HSE06-D3(BJ)//r²SCAN+rVV10 gives the reaction O-H* + O-MoO2Cl* → (O)2MoO2* + HCl (later ligand exchange; following O-H* + MoO2Cl2 → O-MoO2Cl* + HCl; the grafted Mo is bonded to one O of the surface) on 2×1-reconstructed Si(100) with OH and H sharing each dimer and no alternation of the OH side along the row (periodic surface cell, 1.18 nm²) (remark: r2SCAN+rVV10 missed its lab check on barriers) an activation barrier of 0.91 eV and a reverse barrier (from the adsorbed products) of 0.40 eV.
rev-vdW-DF2//r²SCAN+rVV10 gives the reaction O-Si(OEt)3* → O-Si(OH)(OEt)2* + CH2=CH2 (alkene elimination; following O-H* + Si(OEt)4 → O-Si(OEt)3* + EtOH; the grafted Si is bonded to one O of the surface) on alpha-cristobalite SiO2 (101) surface, single silanol coverage 4.9 /nm² (periodic surface cell, 1.63 nm²) (remark: not checked against measurements) an activation barrier of 1.96 eV and a reverse barrier (from the adsorbed products) of 1.31 eV.
rev-vdW-DF2//r²SCAN+rVV10 predicts that the etch step (*Ge)(*GeH)2GeH + HF(g) + H2O(g) → (*Ge)(*GeH)GeHF + *GeH2 + H2O(g) (HF breaking the Ge-Ge chain bond, with H2O as the proton's relay) on Ge(110) surface with each topmost Ge atom bonded to one H atom (supercell cross-section 1.36 nm²) (remark: r2SCAN+rVV10 missed its lab check on barriers; a lower path may exist) has an activation barrier (from the adsorbed state) of 1.96 eV, a transition-state energy (relative to the separated reactants) of 1.31 eV and a reverse barrier (from the adsorbed products) of 0.97 eV.
rev-vdW-DF2//r²SCAN+rVV10 gives the etch step (*F)3(*O)2(*OH)HfF → the surface without it + HfF4(g) (HfF4 leaving; once the site has reacted with 4 HF) on bare monoclinic HfO2(001) (1.06 nm² cell) (remark: not checked against measurements; it's only for a move to another site; the saddle may be that of another motion; the surface is metastable, as it has a lower form) an activation barrier of 1.39 eV, a reverse barrier (from the adsorbed products) of 0.74 eV and an overall barrier (largest rise from any state to a later one, desorption included) of 2.92 eV.
HSE06-D3(BJ)//r²SCAN+rVV10 gives the reaction AsH3(g) → AsH2* + H* (dissociative adsorption) at the two atoms of one dimer (bare Ge and bare Ge) on clean (2×1)-reconstructed Si0.5Ge0.5(001) under −2.0% epitaxial strain, matched to Si (periodic surface cell, 2.36 nm²) (remark: r2SCAN+rVV10 missed its lab check on barriers; one random arrangement of the alloy) an activation barrier (from the adsorbed state) of 0.91 eV, a transition-state energy (relative to the separated reactants) of -0.13 eV and a reverse barrier of 1.71 eV.
rev-vdW-DF2 on r²SCAN+rVV10 geometries gives the reaction Si-Si + HF → Si-F + H-Si of one molecule with one Si-Si bond in a-Si:H with 10 at.% H (H12Si108 model) (at one representative 2.37 Å bond, attacked Si coordinated to 4 Si, leaving Si coordinated to 4 Si at 90°, 96° and 116° to that bond) (remark: barely checked against measurements; a learned potential made the glass; probably about 0.2 eV too low, to judge by coupled cluster on molecules; the highest of 2 saddles) an activation barrier (from the molecule's lowest state beside the bond) of 0.23 eV.
RPBE//r²SCAN+rVV10 predicts that the reaction SiH2Cl2(g) → SiH2Cl* + Cl* (dissociative adsorption) at the two atoms of one dimer (bare Si and bare Si) on Si(001)-2×1 with H background coverage around the reaction site and one C surface atom at the nearest like site not bonded to that site (periodic surface cell, 2.36 nm²) (remark: r2SCAN+rVV10 missed its lab check on barriers) has an activation barrier (from the adsorbed state) of -0.04 eV, a transition-state energy (relative to the separated reactants) of 0.18 eV, a reverse barrier of 1.89 eV and an overall barrier (largest rise from any state to a later one) of 0.23 eV.
ωB97M-V//r²SCAN+rVV10 gives the reaction Ru(tmm)(CO)3 → RuC7H6O3(NH2)* (in which the surface's Si-N bond parts, with what it took from the surface in brackets; Ru(tmm)(CO)3 = tricarbonyl(trimethylenemethane)ruthenium) on amorphous Si3N4 surface with 4.3 NH2 nm⁻² and 4.3 NH nm⁻² (simulation cell cross-section 1.16 nm²) (remark: r2SCAN+rVV10 missed its lab check on barriers; its edge-sharing tetrahedra may be unusually reactive; one patch of a glass that a learned potential made; the slab has a lower form) an activation barrier (from the adsorbed state) of 1.72 eV and a transition-state energy (relative to the separated reactants) of 1.00 eV.
RPBE//r²SCAN+rVV10 predicts that the reaction aniline → C6H6N* + H* (by C-H scission, on the surface's metal atoms) on bare (100) face of TiN (simulation cell cross-section 1.16 nm²) (remark: r2SCAN+rVV10 missed its lab check on barriers) has an activation barrier (from the adsorbed state) of 1.58 eV and a transition-state energy (relative to the separated reactants) of 1.76 eV.
r²SCAN+rVV10 gives the etch step *Al + *OH + HBr(g) → *Al-Br + H2O(g) (HBr turning OH into H2O; once the site has reacted with 1 HBr) on bare α-Al2O3(0001) (1.37 nm² cell) (remark: not checked against measurements; the barrier may be largely the molecule's release from another site) an activation barrier (from the adsorbed state) of 0.68 eV, a transition-state energy (relative to the separated reactants) of -0.32 eV, a reverse barrier (from the adsorbed products) of 0.63 eV and an overall barrier (largest rise from any state to a later one, desorption included) of 1.67 eV.